HCdOCl (space group P6_3mc, No. 186), P-on-O substitution (PO), sublattice concentration 1/8 by r2SCAN (remark: doubtful) => largest spin moment on one atom 0.066 μB
Ba3HfTi2O9 (space group Cmm2), F substituting for O (next to 2 Hf), 1 in 18 by PBEsol => substitution energy 0.4 eV
CdZnSSe (space group P3m1) by PBEsol => lattice constant a 4.040 Å, lattice constant c 6.637 Å, density 5.112 g/cm³, mean distance to the nearest neighbour 2.400 Å, shortest distance between two atoms 2.317 Å
HfMoC (space group P3m1, No. 156) by PBE => lattice constant a 3.137 Å, lattice constant c 5.006 Å, density 11.15 g/cm³, mean distance to the nearest neighbour 2.188 Å, shortest distance between two atoms 2.151 Å